At the HSE06 on r²SCAN+rVV10 geometries level, a rutile (001) TiO2/SnO2 SL (7/1 cation-layer stacking, stress-free) (remark: not checked against measurements) shows a total energy minus that of 0.875 rutile TiO2 and 0.125 rutile SnO2 combined of 34.3 meV per formula unit. At the r²SCAN+rVV10 level, rutile TiO2 with 1 Sn for Ti in 8 formula units (stress-free) (remark: not checked against measurements) shows a total energy minus that of 0.875 rutile TiO2 and 0.125 rutile SnO2 combined of 38.9 meV per formula unit.